Simulation summary

orthorhombic Eu2LaPd4Zn4 intermetallic (space group Immm, no. 71) | PBE+U | enthalpy of formation: -0.61 eV per atom